DFT results

| crystal | symmetry | case | functional | remark | result |
|---|---|---|---|---|---|
| BeZn$_2$STe$_2$ | P6$_3$mc | - | r2SCAN+D3(BJ)-ATM | - | atomic volume 23.2 Å3/atom |
| Cu3AlGa2S6 | C2/m | - | PBEsol | - | atomic volume 18.7 Å3/atom |
| Ga$_2$B$_4$As$_3$Bi$_3$ | P3m1 | - | WC | doubtful: it includes the strain energy of another functional's geometry | ΔE$_f$ 0.34 eV/atom |
| CaHfSb$_2$ | R3m | on the lattice of CaTiSb2 | HSE12 | - | computed band gap E$_g$ 0.00 eV |
| ScPtGa | P6$_3$/mmc | - | HISS+SOC | - | DOS near E$_F$ (about ±0.2 eV) 0.262 states/eV per atom |
| AgCuHfSe$_3$ | Cmcm | - | r²SCAN | - | atomic volume 20.6 Å3/atom |
| V$_4$W | I4/m | - | vdW-DF3-opt1 | - | DOS near E$_F$ (about ±0.2 eV) 1.400 states/eV per atom |
| Hg2SnGeP4 | I-4 | - | LDA | - | atomic volume 23.3 Å3/atom |